{"formula": "decomposition of surface-bound CHCHCCHCCH to surface-bound CHCCHCCHC and hydrogen adatom on Rh(100)", "xc": "rev-vdW-DF2", "carbon-hydrogen distance in the activated complex (bond being broken) [Å]": 1.57, "rigid-slab imaginary frequency at the first-order saddle point, given as a positive number [cm^-1]": 771, "net Bader charge of the adsorbate at the transition state [e]": -0.83, "ΔZPE‡ (forward) [eV]": -0.13}